| Formula | Symmetry | Case | Theory | Remark | Result |
|---|---|---|---|---|---|
| BaAu2SiSe4 | I222 | neutral Si-on-Au antisite (Si(Au)), 32-atom cell | WC | - | net magnetic moment of the simulation cell (spin only) 1 μB; largest local magnetic moment (spin contribution) 0.316 μB |
| AuCu2SiS4 | I-42m | - | MACE-MPA-0 (machine-learned potential) | - | Voigt–Reuss–Hill shear modulus 20.72 GPa; polycrystalline Young's modulus (Hill) 56.88 GPa; elastic stiffness constant C11 92.62 GPa; elastic stiffness constant C12 69.18 GPa; elastic stiffness constant C13 65.58 GPa; elastic stiffness constant C33 86.75 GPa |
| (100) MoCoNi2Si5 surface | I-4m2 | 7.5 Å film | r2SCAN | - | E_surf 1.81 J/m^2 |
| ordered In0.875Ga0.125Se | - | neutral Se-on-In antisite (Se(In)) (site 1 of 3) in a sheet, 32-atom cell | r2SCAN | - | z_max − z_min of the atomic positions 5.876 angstrom; average nearest-neighbor outward relaxation at the defect site 0.134 angstrom; maximum host-atom displacement Δr_max 0.897 angstrom |
| ordered Hg0.5Zn0.5Se | P-4m2 | neutral vacancy on the Se sublattice (V(Se)), 32-atom cell, from the pure elements | LDA | doubtful: it includes the strain energy of another functional's geometry | formation energy E_f 2.40 eV |
| ZrTaIr2 | P4/mmm | neutral vacancy on the Ir sublattice (V(Ir)), 32-atom cell | PBEsol | - | density of states within about 0.4 eV of the Fermi energy 0.770 states/eV per atom |
| (001) Ta2Mn surface | I4/mmm | 14.5 Å film | PBEsol | - | E_surf 3.35 J/m^2 |
| (11-20) AcCuF6 surface | R-3m | 3.6 Å film | r2SCAN | - | largest local magnetic moment (spin contribution) 1.145 μB |
| rock salt MgO | - | substitutional Ga on the Mg site (Ga(Mg)), 12.5% Ga | TASK | doubtful | net magnetic moment of the simulation cell (spin only) 0.915 μB; largest local magnetic moment (spin contribution) 0.394 μB |
| (101) Au5Zn4Ge surface | P4/mmm | 12.5 Å film | vdW-DF | - | vacuum work function 4.30 eV |
| Sc2Ta3C4 | C2/m | - | r2SCAN+SOC | - | density of states within about 0.2 eV of the Fermi energy 0.295 states/eV per atom |
| NbAs | I41md | Mn substituting for As, 1 in 18 | SevenNet-0+D3(BJ) (machine-learned potential) | - | substitutional energy 2.72 eV |